{"compound": "zinc-blende gallium arsenide", "system": "As_{Ga}-C_{As} complex, in the q = -1 charge state", "method": "r2SCAN", "remark": "such values missed their lab check; one k-point can split like atoms by about 0.3 eV", "initial-state As 3d core-level binding energy shift relative to the pristine crystal for an atom 1.0 Å from the defect center [eV]": 0.70, "initial-state As 3d core-level binding energy shift relative to the pristine crystal for an atom 3.2 Å from the defect center [eV]": 0.02, "mean initial-state As 3d binding energy shift of 2 atoms at 3.4 Å from the defect centre, relative to the pristine crystal [eV]": -0.29, "mean initial-state As 3d binding energy shift of 5 atoms at 4.0 Å from the defect centre, relative to the pristine crystal [eV]": -0.23, "mean initial-state As 3d binding energy shift of 3 atoms at 4.7 Å from the defect centre, relative to the pristine crystal [eV]": -0.24}